Simulation summary

r2SCAN gives the tetragonal Hf5CN4(110) surface (I4/mmm, no. 139) (9.0-Å-thick slab) a calculated band gap of 0.00 eV.
r2SCAN+rVV10 gives monoclinic ordered Sn0.8Ge0.2SSe (Cm, no. 8) an average electron effective mass of 0.43 m₀.
r2SCAN gives the perovskite CaIrO3(001) surface (5.3-Å-thick slab) a surface formation energy of 1.47 J m-2.
HSEsol gives orthorhombic Y3GaSe2 (Immm, no. 71) a calculated band gap of 0.00 eV.
PET-OMat-S (machine-learned potential) predicts that a neutral vacant antimony site (VSb) (site 5 of 6) in triclinic InGaAl4Sb6 (P1, no. 1) (24-atom simulation cell, with respect to the elemental phases) has an E_form of 2.68 eV.
PBEsol predicts that Ga substituting for Au in purple plague (AuAl2) (Fm-3m) (12.5% Ga) has a near-Fermi-level density of states (DOS, window half-width ≈ 0.4 eV) of 0.260 states/eV per atom.
r2SCAN+SOC gives the orthorhombic Ta3Mo(100) surface (Pmma, no. 51) (9.2-Å-thick slab) a near-Fermi-level density of states (DOS, window half-width ≈ 0.2 eV) of 1.029 states/eV per atom.
r2SCAN+D3(BJ) gives a sheet of Nb2Te (P4/nmm) (1 layer) a near-Fermi-level density of states (DOS, window half-width ≈ 0.2 eV) of 0.689 states/eV per atom.